Calculated properties

SrLaC₄ (C2/m, no. 12); DFT-r2SCAN; plasma energy 3.59 eV; √⟨v_F²⟩ 6.87 ×10⁵ m/s; bulk resistivity × electron mean free path 27.2 ×10⁻¹⁶ Ω m²; minimum plasma frequency 2.63 eV; maximum Drude plasma frequency 4.25 eV; ρλ along the most favorable axis 21.0 ×10⁻¹⁶ Ω m²
NpMn₂ (Fd3̄m, no. 227); DFT-r2SCAN; plasma energy 2.87 eV; √⟨v_F²⟩ 2.40 ×10⁵ m/s; bulk resistivity × electron mean free path 17.8 ×10⁻¹⁶ Ω m²; spin polarization of the current 41 %
Ba₃Al₂Ge₄ (C2/m, no. 12); DFT-r2SCAN; plasma energy 0.58 eV; √⟨v_F²⟩ 3.75 ×10⁵ m/s; bulk resistivity × electron mean free path 581 ×10⁻¹⁶ Ω m²; minimum plasma frequency 0.53 eV; maximum Drude plasma frequency 0.64 eV; ρλ along the most favorable axis 477 ×10⁻¹⁶ Ω m²
La8P3NTe4 (R-3m); r²SCAN+rVV10; plasma energy 2.59 eV; √⟨v_F²⟩ 4.54 ×10⁵ m/s; bulk resistivity × electron mean free path 35.0 ×10⁻¹⁶ Ω m²; minimum plasma frequency 1.75 eV; maximum Drude plasma frequency 2.92 eV; ρλ along the most favorable axis 27.8 ×10⁻¹⁶ Ω m²
Y₅ZnSe₄ (I4/m, no. 87); DFT-r2SCAN; plasma energy 2.52 eV; √⟨v_F²⟩ 4.38 ×10⁵ m/s; bulk resistivity × electron mean free path 36.7 ×10⁻¹⁶ Ω m²; minimum plasma frequency 2.44 eV; maximum Drude plasma frequency 2.68 eV; ρλ along the most favorable axis 31.2 ×10⁻¹⁶ Ω m²
Au4GaSn (Cmc21); DFT-r2SCAN; plasma energy 5.72 eV; √⟨v_F²⟩ 8.17 ×10⁵ m/s; bulk resistivity × electron mean free path 13.4 ×10⁻¹⁶ Ω m²; minimum plasma frequency 5.41 eV; maximum Drude plasma frequency 6.00 eV; ρλ along the most favorable axis 12.5 ×10⁻¹⁶ Ω m²
Sc₄CoRh₃ (Pmmm, no. 47); DFT-r2SCAN; plasma energy 3.55 eV; √⟨v_F²⟩ 5.20 ×10⁵ m/s; bulk resistivity × electron mean free path 23.1 ×10⁻¹⁶ Ω m²; minimum plasma frequency 2.88 eV; maximum Drude plasma frequency 3.85 eV; ρλ along the most favorable axis 21.4 ×10⁻¹⁶ Ω m²
V2RuB2 (P4/mbm); DFT-r2SCAN; plasma energy 3.88 eV; √⟨v_F²⟩ 2.94 ×10⁵ m/s; bulk resistivity × electron mean free path 10.6 ×10⁻¹⁶ Ω m²; minimum plasma frequency 3.87 eV; maximum Drude plasma frequency 3.88 eV; ρλ along the most favorable axis 10.4 ×10⁻¹⁶ Ω m²